r²SCAN+rVV10 gives BeSe(110) [F-43m] deposited on MoSe2(0001) [P63/mmc], fit 2 a work of separation of 0.243 J/m², a shortest distance across the interface of 3.63 Å and an interface dipole potential of -0.0885 eV. r²SCAN+rVV10 gives Au(110) [Fm-3m] deposited on MnBi(10-10) [P63/mmc] a work of separation of 1.80 J/m², a shortest distance across the interface of 2.65 Å and a contact potential difference of 0.490 eV.